Calculated properties

We ran r2SCAN+rVV10 on Y4Se2S (space group R-3m) and found that its reflectance at a wavelength of 450 nm is 32 %, its reflectance at a wavelength of 550 nm is 39 %, its reflectance at a wavelength of 633 nm is 50 % and its reflectance at a wavelength of 650 nm is 51 %.
When Ni2RhCu2 (space group C2/m) is calculated with DFT-r2SCAN, the E_form is 0.06 eV per atom.
When ScRu3Al2 (space group Cmmm) is calculated with DFT-r2SCAN, the ⟨q_Bader⟩(Sc) is 1.50 e, the ⟨q_Bader⟩(Ru) is -1.73 e and the ⟨q_Bader⟩(Al) is 1.84 e.
We ran DFT-r2SCAN on Rh8Sn (space group I4/mmm) and found that its average volume per atom is 14.4 Å³/atom.
We ran r2SCAN+rVV10 on C7H5Cl2NO2 (space group P2_12_12_1) and found that its energy separation between the two highest valence bands is 0.00 eV.
We ran r2SCAN+rVV10 on PdRhSe4 (space group P2/m) and found that its ħω_p is 3.93 eV, its Fermi-surface rms average of v_F is 6.75 ×10⁵ m/s, its electrical resistivity times electron MFP is 22.6 ×10⁻¹⁶ Ω m², its lowest plasma frequency ω_p is 3.13 eV, its Drude plasma energy (maximum over directions) is 4.55 eV and its product of bulk resistivity and mean free path (ρ_0λ) along the optimal axis is 18.3 ×10⁻¹⁶ Ω m².
We ran DFT-r2SCAN on Ga4SnO7 (space group Pmn2_1) and found that its elastic shear modulus is 25.6 GPa, its Young's modulus E is 64.2 GPa, its transverse contraction ratio is 0.25, its D_calc is 4.84 g/cm3, its bulk modulus B is 41.7 GPa and its universal anisotropy index A^U is 0.77.
When Ba12Ga7O (space group R-3) is calculated with DFT-r2SCAN, the E_form is -0.55 eV per atom.
When Au6Ga2Sb (space group C2/m) is calculated with DFT-r2SCAN, the ρλ along the worst axis is 19.3 ×10⁻¹⁶ Ω m².
We ran DFT-r2SCAN on LaY5Al4 (space group P4/mmm) and found that its DOS(E_F) is 0.52 per eV per atom.
When Cu5Ga (space group C2/m) is calculated with DFT-r2SCAN, the ε_2^inter(0.5 eV) is 53, the ε_2^inter(0.75 eV) is 23, the ε_2^inter(1 eV) is 9.0, the ε_2^inter(1.25 eV) is 4.7, the ε_2^inter(1.5 eV) is 3.2 and the ε_2^inter(2 eV) is 3.1.
When HfTaSb (space group I4/mmm) is calculated with DFT-r2SCAN, the abs(C_Q) for Ta is 2205 MHz, the maximum tantalum nuclear quadrupole resonance (NQR) frequency is 472 MHz, the main component V_zz of the EFG tensor at Sb is -0.68 ×10²¹ V/m², the EFG asymmetry (Sb) is 0.00, the abs(C_Q) for Sb is 8.89 MHz and the maximum antimony nuclear quadrupole resonance (NQR) frequency is 2.67 MHz.
When Cu2GaSe2S (space group Cc) is calculated with DFT-r2SCAN, the stiffness matrix element C11 is 123 GPa, the stiffness matrix element C12 is 56.4 GPa, the stiffness matrix element C13 is 49.2 GPa, the stiffness matrix element C22 is 117 GPa, the stiffness matrix element C23 is 53.1 GPa and the stiffness matrix element C33 is 125 GPa.
We ran r2SCAN+rVV10 on SbI2Cl (space group Imm2) and found that its effective electron mass in the c direction is 0.15 m₀, its conduction-band effective mass along a is 1.6 m₀ and its effective electron mass in the b direction is 12 m₀.
When C14H16CdN2O6 (space group P2_1/c) is calculated with r2SCAN+rVV10, the m_e* (8° from a*) is 9.5 m₀, the effective electron mass in the b direction is 28 m₀ and the electron effective mass m_e* at 8° from c is 30 m₀.
We ran DFT-r2SCAN on Ag2ZnZr2F14 (space group C2/m) and found that its hull distance is 7 meV atom⁻¹, its energy of cohesion is 4.58 eV per atom and its D_calc is 4.42 g/cm3.